Computed values

Cu3Al4 (space group R3m, #160) by DFT (PBEsol) -> elastic constant C33 184.0 GPa, elastic constant C44 48.19 GPa, Poisson's ratio (Hill average) 0.330, longitudinal speed of sound in a polycrystal 5.711 km/s, transverse speed of sound in a polycrystal 2.879 km/s, elastic Debye temperature 400.6 K
YCoGa (space group P-62m, #189) by DFT (PBEsol) -> elastic constant C33 138.0 GPa, elastic constant C44 57.01 GPa, Poisson's ratio (Hill average) 0.339, longitudinal speed of sound in a polycrystal 4.789 km/s, transverse speed of sound in a polycrystal 2.363 km/s, elastic Debye temperature 307.9 K